{"formula": "rock-salt InSe", "sg": "Fm3̄m", "case": "under biaxial strain of +1.5% in the (001) plane", "xc": "optB88-vdW", "remark": "doubtful: the k-mesh, or the interpolation on it, may be too coarse", "volume per atom [Å3/atom]": 26.8}
{"formula": "barium bismuth tantalum oxide (Ba₂BiTaO₆)", "sg": "R3̄", "xc": "SevenNet-0 (machine-learned potential)", "volume per atom [Å3/atom]": 16.3}
{"formula": "hafnium titanium niobium nitride (Hf₂Ti₃NbN₆)", "sg": "P6̄m2", "xc": "DFT-PBEsol", "volume per atom [Å3/atom]": 10.2}
{"formula": "lanthanum yttrium tin nitride (La₂YSnN)", "sg": "P4/mmm", "xc": "vdW-DF", "volume per atom [Å3/atom]": 26.5}
{"formula": "Ta₂Al₃Sn intermetallic", "sg": "Fmmm", "xc": "optB88-vdW", "volume per atom [Å3/atom]": 22.2}
{"formula": "SrCa₂Te₂Se", "sg": "C2/m", "xc": "DFT-r2SCAN", "volume per atom [Å3/atom]": 32.0}
{"formula": "Ga2TeSe", "sg": "R3m", "case": "-1.5% biaxial strain in the (0001) plane", "xc": "rev-vdW-DF2", "volume per atom [Å3/atom]": 27.2}
{"formula": "K₂Sn₂PSb", "sg": "P3m1", "xc": "DFT-HSE06", "volume per atom [Å3/atom]": 33.2}